Calculated properties

CoCuAl5 (R3m) / EAM (force field) (remark: doubtful: it relaxed to a cell whose proportions differ from the given one's by over 8%) / volume 15.2 Å³/atom
La2RuPd (Fm-3m), Ru_La[0] defect, 32-atom supercell, elemental reference states / WC (remark: doubtful: it includes the strain energy of another functional's geometry) / formation energy 2.90 eV
Zn7Ga3 (P-1), V_Zn[0] defect (site 2 of 4), Zn-rich limit, 30-atom supercell / r²SCAN+SOC (remark: doubtful: it includes the strain energy of another functional's geometry) / formation energy 0.11 eV
SrAgO2 (P4/mmm), S_O defect, site fraction 1/16 / r²SCAN (remark: doubtful) / density of states within about 0.4 eV of the Fermi level 0.153 states/eV per atom
PdNi4Cu4 (I4/mmm), (110) surface, 10.7 Å film / r²SCAN / density of states within about 0.2 eV of the Fermi level 0.806 states/eV per atom / spin polarisation near the Fermi level -53.74 % / largest spin moment on one atom 0.896 μB
Pt3Cu2Al3 (P4mm), H_i[0] defect, 32-atom supercell / BEEF-vdW / density of states within about 0.4 eV of the Fermi level 0.351 states/eV per atom
MnRh2In (Fm-3m), Pb_In defect, site fraction 1/8 / PBEsol (remark: not the ground state; doubtful) / net spin moment of the cell 34.59 μB
Sc4BiTe2Se (P2/m) / BEEF-vdW / density of states within about 0.4 eV of the Fermi level 0.623 states/eV per atom
Rb2PdO2(010) slab (Cmc21), d_slab = 16.8 Å / WC (remark: doubtful: it includes the strain energy of another functional's geometry) / surface energy 0.65 J/m2
Mg3IrAu2(101) slab (P4/mmm), d_slab = 15.0 Å / r²SCAN+SOC (remark: doubtful: it includes the strain energy of another functional's geometry) / surface energy 1.50 J/m2
KAuI4(001) slab (P21/c), d_slab = 6.8 Å / HSE06 / surface energy 0.06 J/m2
ordered Nb3Se0.5S1.5 (Amm2) / MS-B86bl (remark: doubtful: it includes the strain energy of another functional's geometry) / energy of mixing from Nb3Se2 and Nb3S2 in the I4/mmm structure -4.562 meV/atom
BaMg2As2(100) slab (I4/mmm), d_slab = 17.2 Å / LAK / ionization energy 4.00 eV
ordered YPt2In0.5Ga0.5 (P-3m1) / LDA / density of states within about 0.2 eV of the Fermi level 0.507 states/eV per atom
CoPdNi3 (R3m) / PBEsol (remark: without LO-TO splitting) / highest zone-center phonon frequency 297 cm-1
InSiO3(11-20) slab (P-31m), d_slab = 9.5 Å / r²SCAN+D4 / surface energy 1.13 J/m2